Simulation summary

GeLi2PbS4 [I-42m], -1.2% [001] uniaxial strain by HLE16 -> computed smallest direct gap 3.130 eV
wurtzite SeZn, +1.8% shear, axes [11-20] and [1-100] by r2SCANh -> computed smallest direct gap 2.485 eV [expt.: unstrained SeZn (wurtzite, P63mc): band gap 2.8 eV (300 K, direct)]
Rb4Au4Se2TeS [Imm2], at 2 GPa by r2SCAN -> computed smallest direct gap 2.472 eV
cristobalite-type AsBO4 [I-4] by HSE06 -> computed smallest direct gap 7.295 eV